Calculated properties

We ran BLYP on ScInSe3 in P2/m (remark: doubtful: it includes the strain energy of another functional's geometry) and found that its E_f is -0.99 eV atom⁻¹.
When SrCa4MgSe6 in C2/m is calculated with PBEsol, the E_f is -1.89 eV atom⁻¹.
We ran PET-OMAD-S (machine-learned potential) on ordered ZnSn₀.₅Si₀.₅Sb₂ in I-4 and found that its E_f is 0.02 eV atom⁻¹.
When Cu₂RhAl₃ in P4/mmm is calculated with r2SCAN, the E_f is -0.54 eV atom⁻¹.
We ran RPA@PBEsol on D022 Ni₃Al (remark: doubtful: it includes the strain energy of another functional's geometry) and found that its E_f is -0.34 eV atom⁻¹. As measured, Ni3Al (Pm-3m) has a formation enthalpy of -150.8 kJ/mol (298 K).
When Cr₆C₅ in C2/m is calculated with PBEsol, the E_f is -0.08 eV atom⁻¹.
When Sc₂STe₂ in R-3m is calculated with r2SCAN+rVV10, the E_f is -1.63 eV atom⁻¹.
We ran RPA@r2SCAN on CaCu₂Al in R-3m and found that its E_f is -0.22 eV atom⁻¹.
We ran HSE06 on LaBiO₃ in C2/m and found that its E_f is -2.32 eV atom⁻¹.
We ran PET-OMAD-S (machine-learned potential) on Lu5Sb3S in P63/mcm and found that its E_f is -1.19 eV atom⁻¹.
When fluorite-type SnO₂ is calculated with MACE-MPA-0 (machine-learned potential), the E_f is -1.61 eV atom⁻¹. Measurements on SnO2 (cassiterite, P42/mnm) find a formation enthalpy of -581 kJ/mol (298 K).
We ran HSE06 on Mg2Sc2Pd3Pt9 in Fmm2 (remark: doubtful: it includes the strain energy of another functional's geometry) and found that its E_f is -0.91 eV atom⁻¹.
When NbGaO₂ in R-3m is calculated with PBEsol, the E_f is -1.81 eV atom⁻¹.
When Co5Ni6Al in Immm is calculated with TM (remark: doubtful: it includes the strain energy of another functional's geometry), the E_f is -0.11 eV atom⁻¹.
When MnP₂ in P6/mmm is calculated with MS0 (remark: not the ground state; doubtful: this method may have relaxed the cell to another structure than the given one), the E_f is 0.45 eV atom⁻¹.
We ran PBEsol on ordered TiTa₀.₅Nb₀.₅Co₂Al₂ in Cm and found that its E_f is -0.34 eV atom⁻¹.